Computed values

α-cristobalite SiO2(101) with 4.9 single silanols per nm², etch step (*NH)SiF(CH3)2 + HF(g) + H2O(g) → *NH2 + H2O(g) + SiF2(CH3)2(g) (HF breaking the last Si-N back bond, with H2O as the proton's relay), 1.63 nm² cell by RPBE//r2SCAN+rVV10 (remark: not checked against measurements) → co-adsorption energy of the two reactant molecules (negative if bound) -0.82 eV, energy of the separated products relative to the separated reactants -0.94 eV, E(adsorbed products) − E(separated reactants) -0.94 eV, energy required to desorb both gaseous products 0.00 eV